DFT results

r²SCAN predicts that oxygen vacancy with incorporated hydrogen near the interface of amorphous SiO2 on amorphous InGaZnO4, model 2 (0.5 Å into the a-InGaZnO4 from interface 1) (remark: one site in one model; includes a wider rearrangement of the stack; a lower structure may be missing; the passivant doesn't stay bonded at the defect; not checked against measurements) has a binding energy Eb referenced to an isolated H atom, positive for a bound state, for the Fermi level at the valence band maximum of amorphous InGaZnO4 of 4.34 eV, an energy required to remove the H atom to a free atom, with the Fermi level at midgap of amorphous InGaZnO4 of 3.59 eV and an E_bind of H (isolated-atom reference, positive = stable against loss of the atom), EF at the amorphous InGaZnO4 CBM of 2.83 eV.

r2SCAN+rVV10 gives a 6-atom Ir cluster on Ir(111) (lowest form found, unreacted with the surface) (remark: this method missed its lab check; the program warned about an electronic state) a detachment energy of one atom to an isolated adatom of 1.72 eV.

harmonic transition-state theory on optB88-vdW//rev-vdW-DF2 gives the reaction cyclo[C(C(C)(CH3))CHCHC(CH2)CHCH]* + O* → cyclo[C(C(C)(CH2))CHCHC(CH2)CHCH]* + OH* on Ru(0001) (remark: the same calculation in rev-vdW-DF2 missed its lab check on barriers; the barrier may be too low, as DFT didn't follow the whole path) a log10 k_fwd (s⁻¹ per site, unit coverages) at 200 °C of -2.3, a log10 k_fwd (s⁻¹ per site, unit coverages) at 300 °C of 0.4, a log10 k_fwd (s⁻¹ per site, unit coverages) at 400 °C of 2.3 and a log10 kb (s⁻¹ per site, unit coverages) at 300 °C of 7.3.

r2SCAN on r2SCAN+rVV10 geometries predicts that an Al atom (in C6H19AlN3; bonded to 3 N, and to O of the surface) of reacted Al(NMe2)3 (turned into C6H19AlN3 (with H from the slab, on O)) on hydroxylated α-cristobalite SiO2(101) (single silanols, 4.9 OH/nm²) (adsorbed at an areal density of 0.61/nm²) (remark: other products may be lower) has a ground-state Bader charge of Al of 2.44 e, a final-state Bader charge of Al, including the core-hole charge of 2.82 e and an adsorbate Bader electron gain in the core-hole state (overstates charge transfer) of 0.16.

r²SCAN predicts that sigma-5 (210)[001] symmetric tilt grain boundary in fcc Rh with Cl impurity (energetically preferred site, 0.81 nm² of boundary area per solute atom) has a nearest Rh neighbour distance from the Cl solute of 2.26 Å, a Bader charge of the Cl solute of -0.41 e and an atomic volume of the Cl solute (Voronoi) of 15.3 Å3.

ωB97M-V//r2SCAN+rVV10 gives the reaction Al* + F* + Ga(NMe2)3(g) → Al(NMe2)* + GaF(NMe2)2(g) at a top Al atom (originally bonded to 5 F) on α-AlF3(11-20) (1.39 nm² cell) (remark: not checked against measurements) a reaction energy of the ligand's uptake of -0.10 eV.

PBE0-D3(BJ)//ωB97X-D3(BJ) gives the gas-phase dissociative electron attachment e⁻ + AlHEt → AlEt + H⁻ (remark: not checked against measurements) a thermochemical threshold at 0 K of 1.47 eV.

binary-encounter-Bethe (BEB) theory on Hartree-Fock orbitals with an ωB97M-V threshold gives gaseous CF3CHO (name: trifluoroacetaldehyde) (remark: not checked against measurements) an electron-impact TICS at 100 eV of 7.06 Å², an electron-impact TICS at 200 eV of 6.54 Å², an electron-impact TICS at 500 eV of 4.34 Å² and an electron-impact TICS at 1000 eV of 2.77 Å².

transition-state theory on HSE06-D3(BJ)//r2SCAN+rVV10 predicts that the reaction [C5H9O2]* + Mo(CO)6 → [C5H9O2]Mo(CO)5* + CO at a full inhibitor layer of pivalic acid (bound by tBuCOOH + NH2* → C5H9O2* + NH3; 3.4 per nm²) on amorphous Si3N4 with 4.3×10¹⁴ cm⁻² NH2 and 4.3×10¹⁴ cm⁻² NH (1.16 nm² slab cell, gas phase at 10 Pa) (remark: not checked against measurements; from a constrained structure, not a true saddle; its edge-sharing tetrahedra may be unusually reactive; one patch of a glass that a learned potential made; the slab has a lower form; with estimated vibrations) has a log10 of the site-normalized net reaction rate in s⁻¹ at 150 °C, with competing channels neglected of -18.3, a log10 of the site-normalized net reaction rate in s⁻¹ at 250 °C, with competing channels neglected of -14.8 and a log10 of the site-normalized net reaction rate in s⁻¹ at 350 °C, with competing channels neglected of -12.5.

r²SCAN predicts that an O atom (bonded to 2 Ga and 1 Zn; 2.59 Å from the defect) at interstitial H (charge -1; as H on metal; nearest metals In at 1.9 Å, In at 2.2 Å, Ga at 2.6 Å, Ga at 2.6 Å and Zn at 2.8 Å) in amorphous InGaZnO4 (remark: such values missed their lab check; a learned potential made the glass; usually not the lowest form at this charge) has a C_Q (e²qQ/h) of ¹⁷O of 5.08 MHz and an asymmetry parameter of the nuclear quadrupole interaction of 0.38.

RPBE//rev-vdW-DF2 gives the CHNH* fragmentation step giving CH* + NH* on an Mo(110) slab a forward barrier Ea,fwd, referenced to the adsorbed reactant of 0.69 eV.

B2GP-PLYP-D3(BJ)//ωB97X-D3(BJ) gives the gas-phase dissociative electron attachment e⁻ + WEtF5 → WEtF4⁻ + F (remark: not checked against measurements) a thermochemical threshold at 0 K of 2.42 eV.